crystal  case  theory  rise of the SiF (at 97.3 fs) [Å]  rise of the SiF (at 119.8 fs) [Å]  rise of the SiF (at 143.8 fs) [Å]
Si0.5Ge0.5(100)-(2×1):H, one H per dimer atom, with an F areal density of 0.8 nm⁻² replacing H  recoil ejection of SiF from the surface, kick along the outward normal to the group SiF as a whole, which has 2 Si-Si and 1 Si-Ge bonds to the surface and whose Si lies 1.57 Å below the highest atom, 1.22 nm² cell at 0 K, one trajectory after a recoil of 8.598 eV  r2SCAN molecular dynamics  3.52  4.02  4.52